Computed values

trigonal Cs₂LiRhF₆ (#164), -1% uniaxial strain along [11-20] / GGA-PBEsol / computed bandgap 2.21 eV